First-principles data

* Na2TaBiS6 (R-3): PBEsol calculated density 4.575 g/cm3, average nearest-neighbor distance 2.509 angstrom, unit-cell edge length a 6.904 angstrom, cell length c 16.57 angstrom, average of the 3 shortest interatomic distances from the S site 2.619 angstrom
* C10H14O4Pt (P-1), at 3 GPa: r²SCAN+rVV10 calculated density 2.886 g/cm3, average nearest-neighbor distance 1.171 angstrom, min. C–1NN distance 1.080 angstrom, first-shell C bond distance (max.) 1.491 angstrom, volume change -13.32 %
* In6 Mo1 O12 (No. 148): HSE06 calculated density 6.980 g/cm3, average nearest-neighbor distance 2.010 angstrom, unit-cell edge length a 9.493 angstrom, cell length c 8.933 angstrom, average of the 6 shortest interatomic distances from the In site 2.190 angstrom
* Ce4 Ir1 S2 Se1 (No. 10): PBEsol calculated density 8.035 g/cm3, average nearest-neighbor distance 2.821 angstrom, unit-cell edge length a 7.003 angstrom, cell length b 3.956 angstrom, cell length c 7.061 angstrom, cell angle beta (conventional cell) 108.9 deg
* Al4 Fe1 Ti3 (No. 123): PBEsol calculated density 4.340 g/cm3, average nearest-neighbor distance 2.669 angstrom, unit-cell edge length a 2.826 angstrom, cell length c 14.73 angstrom, average of the 14 shortest interatomic distances from the Ti site 2.961 angstrom
* Al2TeSe (P3m1): r²SCAN+D3(BJ) calculated density 3.872 g/cm3, average nearest-neighbor distance 2.544 angstrom, unit-cell edge length a 3.913 angstrom, cell length c 16.85 angstrom, average of the 4 shortest interatomic distances from the Al site 2.561 angstrom
* Au1 Pd2 Ta1 (No. 166): r²SCAN calculated density 15.02 g/cm3, average nearest-neighbor distance 2.783 angstrom, unit-cell edge length a 2.867 angstrom, cell length c 27.52 angstrom, average of the 12 shortest interatomic distances from the Ta site 2.811 angstrom
* C2H6Cl2STe (No. 4): HSE06+D3 calculated density 2.316 g/cm3, average nearest-neighbor distance 1.508 angstrom, unit-cell edge length a 6.713 angstrom, cell length b 6.899 angstrom, cell length c 8.154 angstrom, cell angle beta (conventional cell) 98.23 deg
* Al7 As1 Sb6 (No. 119): HSE06 calculated density 4.156 g/cm3, average nearest-neighbor distance 2.633 angstrom, unit-cell edge length a 4.315 angstrom, cell length c 42.68 angstrom, average of the 4 shortest interatomic distances from the As site 2.534 angstrom
* Ag2 Cu5 (No. 139), initial space group: Immm: r²SCAN calculated density 9.632 g/cm3, average nearest-neighbor distance 2.535 angstrom, unit-cell edge length a 2.800 angstrom, minimum Ag–neighbor distance d_min 2.703 angstrom
* Co2 Ga2 Hf1 Ir2 Ti1 (No. 115): PBEsol calculated density 13.01 g/cm3, average nearest-neighbor distance 2.602 angstrom, unit-cell edge length a 4.265 angstrom, cell length c 6.089 angstrom, average of the 8 shortest interatomic distances from the Ti site 2.584 angstrom
* Ga2 Pd3 Sn1 Sr3 (No. 8): r²SCAN calculated density 6.619 g/cm3, average nearest-neighbor distance 2.783 angstrom, unit-cell edge length a 14.70 angstrom, cell length b 8.838 angstrom, cell length c 7.535 angstrom, cell angle beta (conventional cell) 120.5 deg
* YbRuSe3 (Pnma): r²SCAN calculated density 8.183 g/cm3, average nearest-neighbor distance 2.579 angstrom, unit-cell edge length a 6.903 angstrom, cell length b 9.325 angstrom, cell length c 6.444 angstrom, avg. 1NN shell distance (Se site) 2.603 angstrom
* Cd3 Cu2 Mn3 (No. 71): r²SCAN calculated density 7.975 g/cm3, average nearest-neighbor distance 2.721 angstrom, unit-cell edge length a 4.164 angstrom, cell length b 4.202 angstrom, average of the 12 shortest interatomic distances from the Cd site 2.891 angstrom
* As2 Bi2 Hf3 Sc1 (No. 156): r²SCAN calculated density 10.51 g/cm3, average nearest-neighbor distance 2.759 angstrom, unit-cell edge length a 3.945 angstrom, cell length c 13.46 angstrom, average of the 3 shortest interatomic distances from the Sc site 2.699 angstrom
* rock-salt lutetium bismuthide, uniaxial [001] strain of -1%: PBEsol calculated density 11.15 g/cm3, average nearest-neighbor distance 3.036 angstrom, min. Lu–1NN distance 3.036 angstrom, first-shell Lu bond distance (max.) 3.069 angstrom, mean lateral strain ε_lat 0.096 %